La2Ti2SiO9 (space group P21/c) | the study of doping limits (r2SCAN, against HSE06's band edges) | n-type doping limit below the conduction band minimum 0.21 eV | p-type doping limit above the VBM 1.54 eV
Er3GaS6 (space group Cmc2_1, #36) | the study of doping limits (r2SCAN, against HSE06's band edges) | n-type doping limit below the conduction band minimum 0.53 eV | p-type doping limit above the VBM 0.30 eV
Zn2SnSiN4 (space group Pmn2_1, #31) | the study of doping limits (r2SCAN+rVV10, against HSE06's band edges) | n-type doping limit below the conduction band minimum 0.175 eV | p-type doping limit above the VBM 0.81 eV
Cs2NaSbCl6 double perovskite | the study of doping limits (r2SCAN+rVV10, against HSE06's band edges) | n-type doping limit below the conduction band minimum 2.08 eV
MgZn3Te4 (space group P-43m, #215) | the study of doping limits (r2SCAN+rVV10, against HSE06's band edges) | n-type doping limit below the conduction band minimum 0.37 eV | p-type doping limit above the VBM -0.28 eV | minimum of the electron and hole doping limits -0.28 eV
SrTiO3 (space group R3c, #161) | the study of doping limits (r2SCAN, against HSE06's band edges) | n-type doping limit below the conduction band minimum -1.09 eV | p-type doping limit above the VBM 1.14 eV
Cu2Ga2Te3S (space group C2) | the study of doping limits (r2SCAN, against HSE06's band edges) | n-type doping limit below the conduction band minimum 0.59 eV | p-type doping limit above the VBM -0.28 eV
In2AlSb3 (space group I-4m2, #119) | the study of doping limits (r2SCAN+rVV10, against HSE06's band edges) | n-type doping limit below the conduction band minimum -0.30 eV | p-type doping limit above the VBM -0.70 eV
ZnGa2S4 (space group P-42m, #111) | the study of doping limits (r2SCAN+rVV10, against HSE06's band edges) | n-type doping limit below the conduction band minimum 0.55 eV | p-type doping limit above the VBM 1.12 eV
ZnInAsTe (space group R3m) | the study of doping limits (r2SCAN, against HSE06's band edges) | n-type doping limit below the conduction band minimum -0.271 eV
GeSb2Te4 (space group R3m, #160) | the study of doping limits (r2SCAN+rVV10, against HSE06's band edges) | n-type doping limit below the conduction band minimum 0.619 eV | p-type doping limit above the VBM -0.13 eV
In2Ti2O7 (space group C2/m, #12) | the study of doping limits (r2SCAN, against HSE06's band edges) | n-type doping limit below the conduction band minimum 0.29 eV | p-type doping limit above the VBM 2.09 eV